1. Ni₁₂Al₄C [P4/mmm]: r²SCAN states at the Fermi level 0.60 per eV per atom
2. ScCu4Au [F-43m]: r²SCAN states at the Fermi level 0.54 per eV per atom
3. Mg6CuAg [I4/mmm]: r²SCAN states at the Fermi level 0.29 per eV per atom
4. Ba₂Pd₅Au₁₂ [R-3m]: r²SCAN states at the Fermi level 0.29 per eV per atom
5. La₂Cu₃AgGe₄ [P-4m2]: r²SCAN states at the Fermi level 0.32 per eV per atom
6. Ni3Cu [P-6m2]: r²SCAN states at the Fermi level 0.85 per eV per atom
7. LaNiRhAs₂ [P4/nmm]: r²SCAN states at the Fermi level 0.27 per eV per atom
8. Sr2Pt4Zn3Sb [P-4m2]: r²SCAN states at the Fermi level 0.32 per eV per atom
9. La₃CuAg₂ [P4/mmm]: r²SCAN states at the Fermi level 0.77 per eV per atom
10. DyRhIn [P-62m]: r²SCAN states at the Fermi level 0.59 per eV per atom
11. Sc2Nb3Si4 [Pnma]: r²SCAN states at the Fermi level 0.33 per eV per atom
12. Mg2FeGe2 [C2/m]: r²SCAN states at the Fermi level 0.31 per eV per atom
13. Sc₂CrAgC [P4/mmm]: r²SCAN states at the Fermi level 0.38 per eV per atom
14. Nb₄GaGe [P4/mcc]: r²SCAN states at the Fermi level 0.62 per eV per atom
15. Ti3CTe3 [P21/m]: r²SCAN states at the Fermi level 0.37 per eV per atom
16. CoPt₅Sb [P4/mmm]: r²SCAN states at the Fermi level 0.46 per eV per atom
17. Sc₂AgIn₅ [Pbam]: r²SCAN states at the Fermi level 0.36 per eV per atom
18. Ni₄CuGe [C2/m]: r²SCAN states at the Fermi level 0.77 per eV per atom
19. Co2RhIr [P4mm]: r²SCAN states at the Fermi level 1.10 per eV per atom
20. Ca₂TiPt₄Si₃ [P-4m2]: r²SCAN states at the Fermi level 0.65 per eV per atom
21. CrRh2Pd [R-3m]: r²SCAN states at the Fermi level 0.87 per eV per atom
22. Pa₂F₉ [I-43m]: r²SCAN states at the Fermi level 0.65 per eV per atom
23. Sr₅YSe₆ [C2/m]: r²SCAN+rVV10 states at the Fermi level 0.22 per eV per atom
24. BaLaNiO4 [I4mm]: r²SCAN+U states at the Fermi level 0.12 per eV per atom
25. La₅Sb₂Te₂ [Cmce]: r²SCAN+rVV10 states at the Fermi level 0.69 per eV per atom
26. Mg3Ti3In2 [Amm2]: r²SCAN states at the Fermi level 0.37 per eV per atom
27. Ca₈AuSn₂ [C2/m]: r²SCAN states at the Fermi level 0.40 per eV per atom
28. Mn2OF3 [Amm2]: r²SCAN+U states at the Fermi level 0.10 per eV per atom
29. Sr₃Zn₇Ga₄ [C2/m]: r²SCAN states at the Fermi level 0.33 per eV per atom
30. SrCu₃Sb₂ [C2/m]: r²SCAN states at the Fermi level 0.24 per eV per atom
31. HfTiRh2 [Cmcm]: r²SCAN states at the Fermi level 0.76 per eV per atom
32. Sc₃Ru₄Sn [R-3m]: r²SCAN states at the Fermi level 0.64 per eV per atom